Calculations on Nb2O5 (space group Pbam) with LAK (remark: doubtful: it includes the strain energy of another functional's geometry) yield an energy relative to the I4/mmm phase of -79.35 meV/atom.